{"compound": "V_O defect in amorphous In-Ga-Zn oxide, In/Ga/Zn = 4/2/3", "system": "sample average", "method": "DD-PBE0", "remark": "a learned potential made the glass; not checked against measurements", "E_c − E(+2/0), lowest-energy site for each charge state [eV]": 0.08}
{"compound": "5-layer stack of MoS2 in AbA CaC AbA BaB AcA stacking", "system": "stacking written from the bottom layer up, anion sites capitalized", "method": "r2SCAN+rVV10", "in-plane lattice constant held at the single-layer value [Å]": 3.171}
{"compound": "gas-phase ligand-exchange reaction MoI4 + Al(CH3)3 → Mo(CH3)I3 + Al(CH3)2I", "method": "ωB97X-D3(BJ)", "Δ_rS(298 K, 1 bar) [J/(mol K)]": 23.0, "reaction zero-point energy change ΔE_ZPE [kJ mol⁻¹]": 1.4}
{"compound": "GaF3(01-12) + 1 GaF3 unit", "system": "reaction Ga(acac)2* + F* + Hacac(g) → Ga(acac)3* + HF(g) at the added Ga atom (originally bonded to 6 F), in-plane supercell area: 2.01 nm2", "method": "RPBE//r2SCAN+rVV10", "remark": "not checked against measurements; a state may be metastable; crowded by its periodic images", "reaction energy of the ligand's uptake [eV]": 2.20}